Within r²SCAN+rVV10, the 180° domain wall on (11-20) in wurtzite AlN (the armchair inversion boundary, at +2% biaxial strain across the polar axis) is found to have an avg. Al bond length, mid-domain of 1.908 angstrom, a mean bond distance around Al atoms at the domain wall of 1.904 angstrom and a mean bond length lav of Al at the top of the barrier to domain-wall motion of 1.914 angstrom.
Al-substituted rutile TiO2 (16-f.u. supercell, 2 Al_Ti, 1 oxygen vacancy) (lowest-energy config. found, (001) film, ε_biaxial = +1%, SG Cm) was studied in r²SCAN+rVV10 (remark: not checked against measurements; the rutile cell can't hold a distortion that may lower it), where its mean bond distance around Al equals 1.907 angstrom, its minimum Al bond distance d_min equals 1.861 angstrom, its effective CN of Al atoms equals 5.9, its Δr_max(Al) from the ideal site equals 0.07 angstrom, its mean bond distance around Ti equals 1.939 angstrom and its minimum Ti bond distance d_min equals 1.746 angstrom.